formula; system; theory; mean B-Cl bond length [Å]; mean B-O bond length [Å]; minimum intermolecular Cl–Cl distance [Å]; minimum intermolecular H–H distance [Å]; shortest intermolecular Cl···H distance [Å]
solid C4H10BCl3O (SMILES CC[O+](CC)[B-](Cl)(Cl)Cl); molecular crystal, space group Pbcn, 8 formula units per primitive cell; rev-vdW-DF2; 1.845; 1.552; 3.42; 2.23; 2.91